| Compound | Space group | System | Method | Remark | Result |
|---|---|---|---|---|---|
| LaNi2Zn3 | P6/mmm | (10-10) surface | RPBE | on the LaZn side of (10−10), next to La and Zn | dissociative adsorption barrier of gas-phase N2 (RPBE) 0.69 eV; dissociation barrier of adsorbed N2 (RPBE) 1.02 eV; RPBE energy of the N2 dissociation transition state relative to the gas-phase molecule and clean surface 0.69 eV; final-state energy EFS for N2 dissociation (adjacent fragments, RPBE) -0.41 eV |
| LiTb2Ni2 | P4/mbm | (110) surface | RPBE | on (110), with the saddle 0.43 eV below the gas | dissociative adsorption barrier of gas-phase N2 (RPBE) 0.00 eV |
| Sc2Ni2In | P4/mbm | (201) surface | RPBE | on (201), next to Ni and Sc | dissociative adsorption barrier of gas-phase N2 (RPBE) 0.74 eV; dissociation barrier of adsorbed N2 (RPBE) 0.89 eV; RPBE energy of the N2 dissociation transition state relative to the gas-phase molecule and clean surface 0.66 eV; final-state energy EFS for N2 dissociation (adjacent fragments, RPBE) -0.80 eV |
| Ti3W2C4N | P6_3mc | (10-10) surface | RPBE | on (10−10), nearest to W | dissociative adsorption barrier of gas-phase N2 (RPBE) 0.04 eV |
| beta-iron monoboride | Pnma | (210) surface | RPBE | on (210), next to B and Fe | dissociative adsorption barrier of gas-phase N2 (RPBE) 1.79 eV; dissociation barrier of adsorbed N2 (RPBE) 1.96 eV; RPBE energy of the N2 dissociation transition state relative to the gas-phase molecule and clean surface 1.79 eV |
| La4Bi3Te | I4/mmm | (001) surface | RPBE | on the La2BiTe side of (001), next to Bi and La | dissociative adsorption barrier of gas-phase N2 (RPBE) 2.37 eV |
| NbMnSi | P-62m | (11-21) surface | RPBE | on the MnSi side of (11−21), nearest to Mn | dissociative adsorption barrier of gas-phase N2 (RPBE) 0.17 eV |
| Nd2Ni2In | Cmmm | (010) surface | RPBE | on the Nd side of (010), next to Nd and Ni | dissociative adsorption barrier of gas-phase N2 (RPBE) 0.80 eV; dissociation barrier of adsorbed N2 (RPBE) 1.33 eV; RPBE energy of the N2 dissociation transition state relative to the gas-phase molecule and clean surface 0.80 eV; final-state energy EFS for N2 dissociation (adjacent fragments, RPBE) -1.24 eV |